First-principles data

## Al$_3$GaBAs$_5$ (space group R3m)
PET-OMat-S (machine-learned potential) results
remark: doubtful: the cell and its end members may not have kept one structure
mixing enthalpy with respect to R3m Ga$_4$BAs$_5$ and R3m Al$_4$BAs$_5$: 2.696 meV per atom

## Al5Ga3B2As10 (space group R3m)
PBEsol+D3 results
remark: doubtful: it includes the strain energy of another functional's geometry
mixing enthalpy with respect to R3m Ga$_4$BAs$_5$ and R3m Al$_4$BAs$_5$: 2.501 meV per atom